## PtTi2O6 (space group P21/c)
r²SCAN results
V/N: 10.4 Å^3/atom

## Tb₂Zn₃Ge₅ (space group Pm), (001) surface
r²SCAN results
γ_surf: 0.59 J/m2

## D019 Fe₃Sn (space group P6₃/mmc)
the RPA on formation and cohesion (on r²SCAN's orbitals) results
remark: from white Sn
compound formation energy from RPA total energies: 0.00 eV/atom

## FeVSiO₅ (space group C2/c)
r²SCAN+U results
E(lowest non-altermagnetic order) − E(lowest altermagnetic order): -0.1 meV per magnetic atom

## CaLaO₂ (space group Fd3̄m)
r²SCAN results
V/N: 15.4 Å^3/atom

## Si3As2Se3 (space group P21)
r²SCAN+rVV10 results
computed energy gap: 1.71 eV

## CuIn₂GeO₆ (space group P2₁/c)
r²SCAN results
V/N: 11.5 Å^3/atom

## CuMnO₂ (space group C2/c)
r²SCAN+U results
remark: not an altermagnet
degree of spin polarisation of a current flowing in the best direction: 0.00 %
maximal altermagnetic spin-splitting energy: 0.00 eV
mean altermagnetic band splitting: 0.000 eV

## Y₅Ni₂ (space group C2/c)
r²SCAN results
V/N: 25.7 Å^3/atom

## MgNb2RuSe6 (space group Pmn21)
r²SCAN+rVV10 results
ΔE_f: -0.93 eV/atom

## Ir2MoO7 (space group P21/c)
r²SCAN+rVV10 results
ΔE_f: -1.39 eV/atom

## CuNiCoFeO₄ (space group P2₁/m)
r²SCAN+U results
maximum on-site magnetic moment: 3.87 μ_B
net magnetization: 0.00 T
energy of the lowest non-ferromagnetic order relative to the ferromagnetic state: -67 meV per magnetic atom

## Zn3NiTe5 (space group Cm)
r²SCAN+rVV10 results
V/N: 26.1 Å^3/atom

## ZrRuF₈ (space group P2/m)
r²SCAN+rVV10 results
remark: the magnetic order is undecided
maximum on-site magnetic moment: 1.06 μ_B
net magnetization: 0.18 T
energy of the lowest non-ferromagnetic order relative to the ferromagnetic state: -1 meV per magnetic atom

## K2Ba6Cr2ZrTiRu4O24 (space group C2/m)
r²SCAN results
ΔE_f: -2.41 eV/atom

## Al₄Mo₆O₁₅ (space group P1)
r²SCAN+U results
bulk elastic modulus: 166 GPa

## TlFeO₃ (space group R3c)
r²SCAN+U results
maximum on-site magnetic moment: 3.95 μ_B
net magnetization: 0.00 T
energy of the lowest non-ferromagnetic order relative to the ferromagnetic state: -188 meV per magnetic atom

## YPSe₃ (space group P2₁)
r²SCAN+rVV10 results
V/N: 25.6 Å^3/atom

## Mg₂Cr₂S₅ (space group C2/m)
r²SCAN+rVV10 results
ρ_calc: 3.17 g/cm³
energy relative to competing phases: 28 meV/atom
cohesive energy per atom: 4.27 eV/atom

## AsTeF (space group P2)
r²SCAN+rVV10 results
ΔE_f: -1.01 eV/atom

## ZrNbSi₂ (space group Pmc2₁)
r²SCAN results
ΔE_f: -0.77 eV/atom

## Zr2Bi (space group I4/mmm)
r²SCAN results
magnetic moment per atom: 0.00 μB/atom

## Mn₂ZnGa (space group I4/mmm), (213) surface
r²SCAN results
E_vac − E_F: 4.22 eV

## Zr₃Pt₄Sb₄ (space group P4̄3m)
HSE results
computed energy gap: 1.58 eV

## InWO3 (space group P-1)
r²SCAN results
V/N: 13.6 Å^3/atom

## LaScHfO₅ (space group Fdd2)
r²SCAN results
computed energy gap: 4.42 eV

## Sc3Si4Bi3 (space group P4/mmm)
r²SCAN+rVV10 results
V/N: 21.9 Å^3/atom

## LiHfMnH6 (space group F-43m), (110) surface, no spin
r²SCAN results
γ_surf: 1.45 J/m2

## Co₃In (space group P4/nmm)
r²SCAN results
computed energy gap: 0.00 eV

## SiTeSe (space group P21/m), (111) surface
r²SCAN+rVV10 results
γ_surf: 0.20 J/m2

## TiFe4Si3 (space group P4/mmm), temperature: 300
self-consistent phonons (a learned potential corrected by r²SCAN, on DFT's structure as the potential relaxed it when warm) results
lowest static phonon frequency in the supercell at room temperature (SCPH, r2SCAN-corrected potential): 117 cm⁻¹
SCPH static frequency of the lowest cell-doubling phonon at room temperature with an r2SCAN-corrected MLIP: 117 cm⁻¹
static frequency of the lowest Γ-point optical phonon at room temperature from SCPH with an r2SCAN-corrected potential: 210 cm⁻¹
lattice anharmonicity σ for thermal plus zero-point displacements at room temperature by SCPH with an r2SCAN-corrected machine-learning force field: 0.13
V(300 K) from SCPH with an ML potential corrected to r²SCAN: 10.79 Å^3/atom
vibrational free energy at room temperature from SCPH with an r2SCAN-corrected potential: 34.8 meV/atom

## Cs2NiCoO4 (space group P-1)
r²SCAN+U results
ρ_calc: 5.20 g/cm³
energy relative to competing phases: 87 meV/atom